PbGaTa6 [#200] / DFT-PBE (remark: doubtful) / density of states within about 0.4 eV of the Fermi level 1.090 states/eV per atom
TiRu2IrO8 [Cmm2], neutral O vacancy (site 3 of 4), 24-atom cell / DFT-PBEsol / density of states within about 0.4 eV of the Fermi level 0.582 states/eV per atom
Al2PdLi [#225], Mn atom occupying a Li lattice site, substitution level 1/8 / rSCAN / density of states within about 0.4 eV of the Fermi level 0.239 states/eV per atom
ordered Pt2Ge0.25Si0.75 [#12], Ga atom occupying a Si lattice site (site 1 of 2), 16.7% Ga-doped / DFT (r2SCAN) / density of states within about 0.4 eV of the Fermi level 0.275 states/eV per atom
titanium monoselenide [#194] / DFT (r2SCAN) / density of states within about 0.4 eV of the Fermi level 0.577 states/eV per atom
ordered Sn0.1Ge0.9 [#8], neutral vacancy on the Ge sublattice (site 3 of 9), 30-atom host supercell / GFN1-xTB (tight binding) / density of states within about 0.4 eV of the Fermi level 0.250 states/eV per atom
TiWTaC3 [Imm2], neutral W vacancy, 30-atom cell / rSCAN / density of states within about 0.4 eV of the Fermi level 0.266 states/eV per atom
Sr2CuO2I2, sheet / DFT-PBE / density of states within about 0.4 eV of the Fermi level 0.188 states/eV per atom
AlAu4 [#166], Ga atom occupying an Al lattice site, substitution level 1/7 / DFT-PBEsol / density of states within about 0.4 eV of the Fermi level 0.314 states/eV per atom
VSiC2 [#156], Al atom occupying a Si lattice site, substitution level 1/9 / DFT (LDA) / density of states within about 0.4 eV of the Fermi level 0.540 states/eV per atom / spin polarisation near the Fermi level 15.31 % / largest spin moment on one atom 0.536 μB
rock-salt niobium monocarbide [#225], Si atom occupying a C lattice site, 6.25% Si-doped / DFT-PBEsol / density of states within about 0.4 eV of the Fermi level 0.364 states/eV per atom
Ag3As [P63/mmc] / DFT-PBE / density of states within about 0.4 eV of the Fermi level 0.318 states/eV per atom
Si6GeC5 [C2] / DFT-PBEsol (remark: doubtful) / density of states within about 0.4 eV of the Fermi level 0.132 states/eV per atom
Pt3NiGeSi3 [Pm], neutral H interstitial, 32-atom cell / DFT (r2SCAN) / density of states within about 0.4 eV of the Fermi level 0.276 states/eV per atom
1T'-molybdenum ditelluride, Se atom occupying a Te lattice site (site 3 of 4), substitution level 1/16 / DFT (LDA) / density of states within about 0.4 eV of the Fermi level 0.364 states/eV per atom
NbSi3C4 [#156] / AM05 / density of states within about 0.4 eV of the Fermi level 0.253 states/eV per atom
AlRh3 [#194] / DFT (r2SCAN) / density of states within about 0.4 eV of the Fermi level 0.836 states/eV per atom
VScBr6 [#162], Ti atom occupying a Sc lattice site, substitution level 1/6 / rVV10 (remark: doubtful) / density of states within about 0.4 eV of the Fermi level 0.438 states/eV per atom / spin polarisation near the Fermi level 92.79 %
antifluorite magnesium stannide [#225], neutral vacancy on the Sn sublattice, 24-atom host supercell / DFT-PBEsol (remark: doubtful) / density of states within about 0.4 eV of the Fermi level 0.229 states/eV per atom
orthorhombic platinum silicide [#62] / optB88-vdW / density of states within about 0.4 eV of the Fermi level 0.236 states/eV per atom
Sc3NSe3 [#189], neutral vacancy on the N sublattice, 28-atom host supercell / PBE+D3(BJ) / density of states within about 0.4 eV of the Fermi level 0.352 states/eV per atom
D022 niobium trialuminide, Ga atom occupying an Al lattice site (site 2 of 2), substitution level 1/27 / DFT-PBEsol / density of states within about 0.4 eV of the Fermi level 0.158 states/eV per atom
Fe3Co2Ni7 [Pmm2] / DFT-PBEsol / density of states within about 0.4 eV of the Fermi level 0.837 states/eV per atom / spin polarisation near the Fermi level -50.78 % / largest spin moment on one atom 2.821 μB
SnGeSi [P3m1], As substituting for Ge (next to 1 Ge and 3 Sn), 1 in 8 / DFT (r2SCAN) (remark: doubtful) / density of states within about 0.4 eV of the Fermi level 0.145 states/eV per atom
silver thioarsenate [#215] / DFT-PBE (remark: doubtful) / density of states within about 0.4 eV of the Fermi level 0.196 states/eV per atom
tungsten carbide [#71], -1.5% biaxial strain in the (110) plane / DFT-PBEsol / density of states within about 0.4 eV of the Fermi level 0.492 states/eV per atom
WNbS2Se2 [#187], N atom occupying a Se lattice site, 12.5% N-doped / DFT-PBE / density of states within about 0.4 eV of the Fermi level 0.348 states/eV per atom
Nb2CN [#44] / DFT (r2SCAN) / density of states within about 0.4 eV of the Fermi level 0.487 states/eV per atom
Sc4YN5 [#139], neutral vacancy on the Y sublattice, 50-atom host supercell / DFT (LDA) / density of states within about 0.4 eV of the Fermi level 0.211 states/eV per atom
ordered Sn0.5Ge0.25Si0.25 [#25] / DFT-PBEsol / density of states within about 0.4 eV of the Fermi level 0.107 states/eV per atom / shear modulus (Hill average) 32.16 GPa / Young's modulus (Hill average) 81.11 GPa / Poisson's ratio (Hill average) 0.261 / Vickers hardness (empirical estimate) 4.856 GPa
WIrO6 [P4/mmm] / DFT (LDA) / density of states within about 0.4 eV of the Fermi level 0.397 states/eV per atom
ordered Si2.5Ge1.5C [#8], B atom occupying a C lattice site (site 1 of 2), substitution level 1/6 / DFT-PBEsol / density of states within about 0.4 eV of the Fermi level 0.148 states/eV per atom